Computed values

Compound; Case; Theory; Remark; Result
bare bixbyite In₂O₃(111) surface; 1.78 nm² cell; HSE06//r2SCAN+rVV10; -; "VBM of the upper half of the slab vs. vacuum -7.18 eV; LUMO energy of the top half of the slab with respect to the vacuum level -4.80 eV"
H-passivated Si₀.₇₅Ge₀.₂₅(001)-(2×1) strained to the Si lattice constant (−1.0%); reaction H* + H* → H2(g) (recombinative desorption) at neighbouring atoms of two dimers in one row (Ge-H and Ge-H), 2.36 nm² cell; r2SCAN+rVV10; "not checked against measurements; one random arrangement of the alloy"; "reaction energy including product desorption 1.73 eV; ΔE(ads. products), pre-desorption reaction energy 1.68 eV; product desorption energy 0.05 eV"